{"formula": "In-Ga-O in the amorphous phase (In:Ga at. ratio 3:1)", "case": "O atom (bonded to 2 In and 1 Ga; 3.41 Å from the defect) at an O vacancy holding one H (charge -1; as H on metal; the missing O was bonded to 3 In and 1 Ga; nearest metals In at 2.1 Å, In at 2.2 Å, Ga at 2.5 Å, In at 2.7 Å and In at 3.6 Å)", "xc": "LAK on r²SCAN geometries", "remark": "such values missed their lab check; a learned potential made the glass; it may ionize in a larger cell; metals trap two of the electrons, and in HSE06 such forms are almost never as stable as charge +1", "¹⁷O QCC (C_Q) [MHz]": 4.57}
{"formula": "amorphous Ga-Zn oxide (Ga:Zn = 5:1)", "case": "O atom (bonded to 3 Ga; 3.23 Å from the defect) at an O vacancy (charge 0; the missing O was bonded to 3 Ga; nearest metals Ga at 1.6 Å, Ga at 1.6 Å, Ga at 2.9 Å, Zn at 3.7 Å and Ga at 3.7 Å)", "xc": "HSE06 on r²SCAN geometries", "remark": "such values missed their lab check; a learned potential made the glass", "¹⁷O QCC (C_Q) [MHz]": 5.85}